DFT results

When Nb2MnFeIr2Al2 (P-4m2) (+1.5% biaxial strain in the (001) plane) is calculated with LDA, the total magnetic moment per atom is 0.10 Bohr magnetons per atom.
When Gd2BiO2 (I4/mmm) (+4.5% shear strain between [100] and [001]) is calculated with PBEsol+U+SOC, the total magnetic moment per atom is 2.79 Bohr magnetons per atom.
We ran BEEF-vdW on FePd2Ni6 (C2/m, monoclinic) and found that its total magnetic moment per atom is 0.82 Bohr magnetons per atom.
We ran r2SCAN on FeCu4S5 (I-4, tetragonal) (remark: doubtful) and found that its total magnetic moment per atom is 0.22 Bohr magnetons per atom.
We ran HSE06 on CuCrTe2 (R-3m, rhombohedral) (at a pressure of 8 GPa) (remark: doubtful: it relaxed to a cell whose proportions differ from the given one's by over 8%) and found that its total magnetic moment per atom is 0.75 Bohr magnetons per atom.
We ran LAK on MnInAsSe (R3m) (remark: not the ground state) and found that its total magnetic moment per atom is 1.25 Bohr magnetons per atom.
We ran HSE06 on Mg2Mn2S3Se (R3m, rhombohedral) (remark: not the ground state) and found that its total magnetic moment per atom is 1.25 Bohr magnetons per atom.
When Ba3Ni2Ge4O14 (C2, monoclinic) is calculated with r2SCAN, the total magnetic moment per atom is 0.09 Bohr magnetons per atom.
When HfFe4Al8 (I4/mmm, tetragonal) (at a pressure of 5 GPa) is calculated with WC, the total magnetic moment per atom is 0.35 Bohr magnetons per atom.
We ran HSE03 on Co2Ag3Ir3 (Amm2, orthorhombic) and found that its total magnetic moment per atom is 0.94 Bohr magnetons per atom.
When BaVCoP2 (I-4m2, tetragonal) is calculated with MS-B86bl, the total magnetic moment per atom is 0.39 Bohr magnetons per atom.
We ran LDA on SrFe2Se6 (P-31m) (at 0.5 GPa) (remark: doubtful: the cell's symmetry or starting geometry may have kept it from a lower structure) and found that its total magnetic moment per atom is 0.11 Bohr magnetons per atom.